First-principles data

Formula	Space group	Case	expt.	Functional	Remark	Result
Mg2Zn6SeS3Te4	Fmm2	-	-	r2SCAN	-	mean electron mass 0.16 m_e
zinc silicon diarsenide	Ama2	-	ZnSiAs2 (chalcopyrite, I-42d): band gap = 1.7 eV (300 K, direct)	PBEsol	-	calculated band gap 0.0 eV
CeYRh2P2	Pc	-	-	PET-OMat-S (machine-learned potential)	-	shear modulus (Hill average) 36.24 GPa; Young's modulus (Hill average) 99.55 GPa; highest zone-centre vibration of the computed cell 357.3 cm⁻¹; energy of mixing from YRhP and CeRhP in the I41md structure 3.551 meV/atom; Poisson's ratio (Hill average) 0.374; longitudinal speed of sound in a polycrystal 4.982 km/s
ordered Ge2.5Si2.5C	P1	-	-	r2SCAN	-	lattice constant a 3.641 Å; lattice constant b 6.430 Å; lattice constant c 9.720 Å
CaPt2In	P63/mmc	Zr_{Ca} defect, 1 in 8	-	optB88-vdW	-	density of states within about 0.4 eV of the Fermi level 0.434 states/eV per atom
3R-indium(II) selenide	-	two-dimensional crystal, 2 layers	-	SCAN+rVV10	-	hole mass (harmonic mean over directions) 3.151 m_e
Sn4PtS9Se	Cm	two-dimensional crystal, 2 layers	-	HSE06+D3(BJ)	-	calculated band gap 2.3 eV
Pb4Cd2Te5Se	C2/m	-	-	HSE06	doubtful: the cell and its end members may not have kept one structure	energy of mixing from Pb2CdSe3 and Pb2CdTe3 in the Immm structure 6.231 meV/atom
ordered In0.5Al0.5Se(001) surface	C2/c	12.3 Å film	-	HSE06	-	mean distance to the nearest neighbour 2.511 Å; distance between the film's outermost nuclei 11.13 Å; shortest distance between two atoms 2.264 Å
CdCl2	R-3m	sheet, 1 layer	-	PBEsol+D3(BJ)	-	electron affinity 4.0 eV
Mg4La2RhAg	Amm2	Y substituting for La (13-fold site), 1 in 8	-	HSE06	-	substitution energy 0.1 eV
Sc4Sb3Se	Cmmm	Sn_{Sb} defect (site 1 of 2), 1 in 12	-	PBEsol	-	substitution energy 0.8 eV
Rb2LiCdF6	Fm-3m	K_{Li} defect, 1 in 4	-	MACE-MPA-0 (machine-learned potential)	-	substitution energy 0.7 eV
In2S2Se(001) surface	C2/c	6.0 Å film	-	HSE06	-	surface energy 0.2 J/m2
O1-nickel(IV) oxide	P-3m1	Si_{O} defect, 1 in 18	-	PBEsol+DMFT	-	largest lasting moment of a d shell in the paramagnet 0.038 μB; largest instantaneous moment of a d shell 1.207 μB
Sc3S2	R-3c	-	-	SevenNet-0 (machine-learned potential)	-	shear modulus (Hill average) 21.44 GPa; Young's modulus (Hill average) 58.92 GPa; elastic constant C11 100.5 GPa; elastic constant C12 59.82 GPa; elastic constant C13 70.27 GPa; elastic constant C33 101.8 GPa
TaCo6Si6(10-11) surface	P6/mmm	7.3 Å film	-	PBEsol	-	surface energy 2.4 J/m2
K2NaAlP2	Ibam	Hg_{Na} defect, 25% Hg	-	TPSS	-	calculated widest gap near the Fermi level 0.548 eV; calculated gap between filled and empty levels 0.000 eV
Ti4AlC3	P63/mmc	Hf_{Ti} defect (3-fold site), 4.17% Hf	-	r²SCAN+SOC	-	density of states within about 0.4 eV of the Fermi level 0.265 states/eV per atom
TiTaNbMo6	Fmm2	-	-	HSE12s	-	density of states within about 0.2 eV of the Fermi level 0.590 states/eV per atom
RbAlSbH	R3m	-	-	PBEsol	-	energy of formation -0.3 eV/atom
PtPdSe2S2	C2/m	-	-	SevenNet-l3i5 (machine-learned potential)	doubtful: it includes the strain energy of another functional's geometry	energy of formation -0.3 eV/atom
TiAl6(100) surface	C2/m	9.5 Å film	-	r2SCAN	-	mean distance to the nearest neighbour 2.736 Å; distance between the film's outermost nuclei 8.348 Å; shortest distance between two atoms 2.721 Å
InGaSSe(100) surface	Pmn21	7.8 Å film	-	LDA	-	electron affinity 4.9 eV